Calculated properties

Li2NpSnCl8 (P-1) by r²SCAN+rVV10 -> energy above the hull (EAH) 84 meV/atom, atomization energy per atom 3.73 eV per atom, ρ 3.40 g/cm³, formation energy per atom including spin-orbit coupling -1.880 eV per atom
Ca2MgPt2Sn3 (Cm) by r²SCAN -> stiffness coefficient c46 1.8 GPa
MnFe3Si4 (R3) by r²SCAN -> calculated energy band gap 0.00 eV
CuMoTeO6 (P21212) by r²SCAN+U+rVV10 -> size of the spin moment per copper atom with spin-orbit interaction included 0.74 μB, total spin magnetization with SOC 1.00 μB per formula unit